amorphous InGaZnO4 of low density (5.53 g/cm³), O atom (bonded to 1 In and 2 Zn; 3.50 Å from the defect) at an O vacancy holding one H (charge +1; as H on metal; the missing O was bonded to 1 Ga and 3 Zn; nearest metals Ga at 1.9 Å, Zn at 2.1 Å, Zn at 2.7 Å, Zn at 3.3 Å and Zn at 3.4 Å) by r²SCAN (remark: such values missed their lab check; a learned potential made the glass) => nuclear quadrupole coupling constant C_Q of ¹⁷O 3.56 MHz, quadrupolar asymmetry parameter η_Q 0.46
a-In–Ga–Zn–O with cation ratio In:Ga:Zn = 5:1:6, O atom (bonded to 3 In and 1 Ga; 2.72 Å from the defect) at an O vacancy (charge 0; the missing O was bonded to 2 In, 1 Ga and 1 Zn; nearest metals Ga at 1.6 Å, In at 1.8 Å, Zn at 2.3 Å, In at 2.7 Å and In at 3.5 Å) by LAK on r2SCAN geometries (remark: such values missed their lab check; a learned potential made the glass; the sign means little, as η is near 1) => nuclear quadrupole coupling constant C_Q of ¹⁷O -1.31 MHz